DFT results

HSE06@PBE run on tetragonal BrNa₂PRb₂ (space group P4mm, No. 99) finished: computed minimum direct energy gap = 0.844 eV
GLLB-SC run on Ge4SSe3 (space group Pm), +1% uniaxial strain along [001] (remark: doubtful) finished: orientationally averaged effective hole mass (harmonic average) = 0.624 m_e
PET-OMAD-S (machine-learned potential) run on monoclinic Ge₅Si₃ (space group Cm, No. 8), -3% biaxial strain in the (001) plane finished: E(ε) − E(0) = 19.40 meV/atom, half-trace of the in-plane stress tensor (compression negative) = -4.945 GPa
SevenNet-l3i5 (machine-learned potential) run on tetragonal CoSi₂ (space group I4/mmm, No. 139) (remark: doubtful: it relaxed to a cell whose proportions differ from the given one's by over 8%) finished: E_form = -0.27 eV/atom; vs experimental value: CoSi2 (Fm-3m): formation enthalpy = -24.6 kcal/mol (298 K)
GGA-PBEsol run on TiMo4Cr3N8 (space group P3m1), -4.5% biaxial strain in the (0001) plane, other dimensions held finished: density of states N(E) averaged over approximately EF ± 0.4 eV = 0.455 states/eV per atom, E(ε) − E(0) = 107.2 meV/atom, half-trace of the in-plane stress tensor (compression negative) = -46.41 GPa
SCAN run on hcp Mg (space group P63/mmc), at 2 GPa (remark: without LO-TO splitting) finished: ω_max(Γ) = 273 cm-1; vs experimental value: Mg (hcp, P63/mmc) at ambient pressure: highest zone-centre phonon = 7.23 THz (290 K, Γ3+ mode, from force-constant fit to measured phonon data)
r²SCANh run on orthorhombic CrO₃ (space group Ama2, No. 40) finished: computed minimum direct energy gap = 2.986 eV; vs experimental value: band gap = 2.0 eV
PBE+D3(BJ) run on IMgPZn, two-dimensional (2D) nanosheet (remark: doubtful) finished: valence band maximum below the vacuum level = 3.29 eV